Calculated properties

DFT-r2SCAN run on orthorhombic Ti3HfSi4 in Pmmm, -1% uniaxial deformation along [100] finished: longest Si bond length in the first coordination shell = 2.931 angstrom, average transverse strain = 0.366 %
DFT-HSE06 run on Cu2CdSiTe4 in Ama2 finished: longest Si bond length in the first coordination shell = 2.555 angstrom
DFT-r2SCAN run on orthorhombic tungsten silicide (WSi2) in Pnma, ε_biax = +1.6% in the (001) plane finished: longest Si bond length in the first coordination shell = 2.994 angstrom, lattice strain Δd/d_0 of the (001) planes = -0.660 %
DFT-r2SCAN run on SiO2 in P212121 finished: longest Si bond length in the first coordination shell = 1.613 angstrom
DFT-PBEsol run on orthorhombic Co3GeSi in Cmcm, ε_biax = -0.8% in the (001) plane finished: longest Si bond length in the first coordination shell = 2.369 angstrom, lattice strain Δd/d_0 of the (001) planes = 0.672 %
DFT-r2SCAN run on monoclinic Si5S6 in C2/m, -0.8% uniaxial deformation along [100] finished: longest Si bond length in the first coordination shell = 2.769 angstrom, average transverse strain = -0.036 %
DFT-r2SCAN run on orthorhombic Co4Zr3Si4 in Immm, ε_biax = -2.4% in the (001) plane finished: longest Si bond length in the first coordination shell = 2.760 angstrom, lattice strain Δd/d_0 of the (001) planes = 1.521 %
DFT-r2SCAN run on orthorhombic Sn6SiGe3 in Imm2 finished: longest Si bond length in the first coordination shell = 2.631 angstrom
DFT-r2SCAN run on orthorhombic PbSiGe2 in Amm2, -0.8% uniaxial deformation along [100] finished: longest Si bond length in the first coordination shell = 2.694 angstrom, average transverse strain = 0.168 %
DFT-r2SCAN run on orthorhombic dimagnesium silicide (Mg2Si) in Pnma, external pressure of 4 GPa finished: longest Si bond length in the first coordination shell = 2.997 angstrom, relative volume change = -5.718 %
DFT-r2SCAN run on orthorhombic PtNiPdSi2 in Pmc21, ε_biax = -1.2% in the (100) plane finished: longest Si bond length in the first coordination shell = 2.951 angstrom, lattice strain Δd/d_0 of the (100) planes = 1.825 %
DFT-r2SCAN run on orthorhombic NiCoSi2 in Pmc21, ε_biax = -0.5% in the (001) plane finished: longest Si bond length in the first coordination shell = 2.586 angstrom, lattice strain Δd/d_0 of the (001) planes = 0.396 %